Simulation summary

GaMo4Te4S4 in F-43m / r2SCAN / minimum Mo–S interatomic distance 2.36 Å / minimum Ga–Te interatomic distance 2.53 Å